Calculated properties

r²SCAN+rVV10 shifted to the HSE06 gap run on BiCu3O2(SeO3)2Cl in Pmmn finished: refractive index at long wavelengths = 2.00, electronic permittivity = 4.01, refractive index at 589 nm = 2.06, birefringence at long wavelengths = 0.063, birefringence at 589 nm = 0.078, Abbe number = 23